Relaxed structures from a DFT study of Hf on Al's site next to N on O's site in Al2O3 (C2/m); on the Al site with 6 O at a mean 1.93 Å and the O site with 4 Al at a mean 1.93 Å

They can include metastable forms, forms that only their symmetry keeps from distorting, and reference structures, such as a clean host or a free molecule. Many lattices were held, and may come from another functional. Learned potentials proposed many of the starting structures, and made any amorphous part.

A supercell with the defect (75 Al, 1 Hf, 1 N and 113 O atoms, charge -1, net moment 1 μB), relaxed in HSE06:
190
Lattice="1.3533 11.64 -5.4554 -10.4556 5.82 -5.4297 3.1978 7.275 10.8979" pbc="T T T"
Al -8.408 17.433 -9.267
O -8.039 11.631 -7.57
O -8.02 14.547 -7.568
O -8.021 17.459 -7.557
Al -5.233 13.08 -7.072
Al -5.206 16.005 -7.051
O -4.301 11.625 -6.777
O -4.305 14.525 -6.812
Al -8.355 10.182 -6.429
Al -8.339 13.092 -6.437
Al -2.459 14.573 -6.416
Al -8.33 16.007 -6.429
O -6.512 10.177 -5.81
O -0.591 11.585 -5.828
O -6.517 13.084 -5.814
O -6.504 16.007 -5.801
O -6.513 18.925 -5.793
O -8.48 8.717 -5.083
O -2.596 10.155 -5.082
O -8.484 11.646 -5.084
O -2.61 13.01 -5.089
O -8.491 14.564 -5.07
N -2.701 16.006 -5.114
Al -6.658 8.729 -4.456
Al -0.745 10.135 -4.461
Al -6.66 11.639 -4.454
Al -0.731 12.972 -4.501
Al -6.66 5.814 -4.442
Al -6.682 14.543 -4.443
Al -6.68 17.477 -4.434
Al -6.66 20.374 -4.426
O -4.826 8.726 -4.124
O 1.109 10.161 -4.138
O -4.832 11.632 -4.119
O 1.133 13.07 -4.132
O -4.882 14.507 -4.104
O -4.878 17.503 -4.101
Al -3.991 16.005 -3.853
Al -3.891 7.27 -3.824
Al -3.888 10.182 -3.838
Al -3.885 13.091 -3.84
O -6.976 4.36 -3.312
O -6.99 7.281 -3.323
O -1.056 8.704 -3.319
O -6.987 10.185 -3.318
O -1.032 11.551 -3.327
O -7.014 13.083 -3.31
O -6.985 16.007 -3.301
O -7 18.93 -3.291
O -6.967 21.834 -3.295
O -1.085 14.213 -3.248
O -3.442 4.366 -2.152
O -3.502 7.283 -2.124
O -9.336 8.719 -2.087
O -3.501 10.191 -2.13
O -3.516 13.094 -2.123
O -3.583 16.005 -2.127
O -3.511 18.917 -2.124
Al -0.672 2.895 -1.597
Al -0.672 5.838 -1.599
Al -6.597 7.289 -1.61
Al -0.644 8.748 -1.618
Al -6.583 10.195 -1.61
Al -0.641 11.669 -1.622
Al -6.596 13.096 -1.604
Al -0.673 14.595 -1.589
Al -6.581 16.008 -1.594
Al -0.674 17.427 -1.591
Al -6.578 18.923 -1.593
Al -6.564 21.826 -1.593
O -5.661 5.846 -1.358
O 0.247 4.366 -1.301
O 0.287 7.289 -1.334
O -5.657 8.743 -1.326
O 0.289 10.201 -1.323
O -5.652 11.648 -1.317
O 0.288 13.12 -1.282
O -5.665 14.545 -1.301
O 0.354 16.011 -1.264
O -5.66 17.467 -1.294
O -5.635 20.373 -1.306
Al -3.814 5.8 -0.962
Al -3.813 8.735 -0.997
Al -3.804 11.647 -0.995
Al 2.115 13.102 -0.984
Al -3.817 14.552 -0.994
Al -3.812 17.459 -0.995
Al -3.788 20.366 -0.997
O -1.944 2.773 -0.363
O -1.945 5.96 -0.365
O -1.943 8.79 -0.381
O -1.949 11.666 -0.377
O -7.85 10.197 -0.336
O -7.864 13.109 -0.332
O -1.973 14.56 -0.347
O -1.974 17.456 -0.349
O -3.963 7.363 0.362
O -3.949 10.22 0.364
O 1.965 11.65 0.372
O -3.951 13.102 0.372
O 1.977 14.56 0.388
O -3.961 16.005 0.38
O -3.952 18.911 0.371
O -3.935 21.815 0.366
Al -2.084 7.405 0.949
Al -2.098 10.244 0.982
Al -8.013 11.649 1.027
Al -2.111 13.12 0.992
Al -2.127 16.009 1.001
Al -2.117 18.907 0.989
Hf -2.249 4.369 1.249
O -0.222 7.305 1.323
O -6.178 8.74 1.343
O -0.25 10.216 1.319
O -6.172 11.645 1.341
O -0.268 13.116 1.337
O -6.175 14.549 1.343
O -0.278 16.012 1.335
O -6.178 17.457 1.344
O -0.279 18.913 1.333
O -6.165 20.362 1.335
O -0.142 4.369 1.389
Al 0.733 2.878 1.634
Al 0.734 5.86 1.637
Al -5.234 7.279 1.615
Al 0.686 8.764 1.623
Al -5.233 10.189 1.616
Al 0.676 11.667 1.618
Al -5.235 13.097 1.622
Al 0.673 14.566 1.617
Al -5.244 16.004 1.627
Al 0.664 17.464 1.614
Al -5.236 18.906 1.621
Al -5.216 21.807 1.622
O -2.387 8.827 2.121
O -2.412 11.674 2.13
O -2.431 14.558 2.141
O -2.438 17.457 2.136
O -2.437 20.358 2.118
O -2.439 6.165 2.204
O 1.116 5.845 3.347
O 1.073 8.744 3.334
O -4.833 10.185 3.324
O 1.072 11.649 3.326
O -4.827 13.091 3.327
O 1.065 14.555 3.328
O -4.842 16.007 3.332
O 1.059 17.455 3.322
O 1.049 20.363 3.323
Al -2.002 8.712 3.829
Al -2.012 11.633 3.837
Al -2.016 14.541 3.842
Al -2.03 17.447 3.837
O -1.077 10.181 4.135
O -6.974 11.635 4.144
O -1.08 13.09 4.131
O -6.969 14.541 4.14
O -1.089 15.998 4.131
O -1.07 7.263 4.172
Al 0.805 4.372 4.472
Al 0.756 7.284 4.479
Al 0.758 10.193 4.467
Al -5.133 11.635 4.462
Al 0.759 13.099 4.463
Al -5.137 14.545 4.463
Al 0.752 16.005 4.462
Al 0.739 18.913 4.452
O -3.306 8.72 5.075
O 2.589 10.191 5.09
O -3.304 11.632 5.084
O 2.59 13.101 5.088
O -3.306 14.542 5.085
O 2.598 15.992 5.082
O 0.623 5.833 5.848
O 0.605 8.738 5.836
O 0.606 11.642 5.819
O -5.285 13.078 5.824
O 0.602 14.543 5.825
Al -3.461 10.179 6.449
Al 2.443 14.532 6.447
Al 2.44 8.732 6.452
Al 2.437 11.635 6.456
O -1.627 10.184 6.771
O -1.627 13.092 6.769
Al -0.696 8.73 7.076
Al -0.688 11.638 7.064
O 2.138 7.28 7.59
O 2.143 10.181 7.587
O 2.143 13.091 7.585
Al 2.55 7.269 9.288
